Calculated properties

| Formula | Space group | Case | Functional | Remark | Result |
|---|---|---|---|---|---|
| orthorhombic MgGeO2 | Pca2_1 | non-spin-polarized | DFT (r2SCAN) | - | formation enthalpy -2.06 eV per atom |
| tetragonal Ti4CrGa14Ge | I4/m | - | DFT (PBEsol) | - | shear modulus 81 GPa; Young's modulus of elasticity 194 GPa |
| monoclinic Al2VO4 | C2 | - | hybrid DFT (HSE06) | - | computed direct gap Eg^dir 2.17 eV; mass per unit volume 4.20 g cm⁻³; energy above the convex hull of competing phases 19 meV/atom |
| monoclinic Nd2TiVO6 | C2/c | - | DFT (r2SCAN) | 4f moments left out | magnetization M 0.00 μ_B/atom |
| Sm5Co7BH9 | P4/nmm | - | DFT (r2SCAN) | - | volume per atom 12.4 A^3/atom |
| VCrGe2 | Amm2 | - | DFT (r2SCAN) | - | volume per atom 16.3 A^3/atom |
| monoclinic AgNbS2 | P2_1/m | non-spin-polarized | r2SCAN+rVV10 | - | mass per unit volume 5.69 g cm⁻³; cohesive energy of the solid 4.90 eV per atom; D(EF) 0.056 per eV per atom |
| OsIrB2 | P-6m2 | - | DFT (r2SCAN) | - | shear modulus 124.4 GPa; Young's modulus of elasticity 334 GPa |
| rhombohedral Tl2Sb4S | R-3m | - | r2SCAN+rVV10 | - | mass per unit volume 6.74 g cm⁻³; cohesive energy of the solid 2.85 eV per atom; D(EF) 0.125 per eV per atom |
| monoclinic HfMoO4 | P2/c | - | r2SCAN+U | - | mass per unit volume 7.84 g cm⁻³; energy above the convex hull of competing phases 68 meV/atom |
| hexagonal iron(III) oxyfluoride (FeOF) | P6_3/mmc | - | r2SCAN+U | - | shear modulus 49 GPa; Young's modulus of elasticity 133 GPa |
| hexagonal Ba5Mo2Tc3O15 | P6_3/mmc | - | SCAN | - | maximum local magnetic moment 1.40 Bohr magnetons; Js 0.00 T; magnitude of the spin polarisation P at the Fermi energy 0.00 % |